Computed values

Formula & Symmetry & Theory & Result \\
\hline
Zn2Cu2Li & Cmcm & r2SCAN & volumetric mass density 7.07 g cm⁻³; energy relative to the most stable decomposition products 18 meV per atom; E_coh 2.59 eV atom⁻¹; density of states at the Fermi level 0.27 per eV per atom \\
GeSiTe3 & P21/c & r2SCAN & volumetric mass density 4.45 g cm⁻³; energy relative to the most stable decomposition products 56 meV per atom; E_coh 3.10 eV atom⁻¹ \\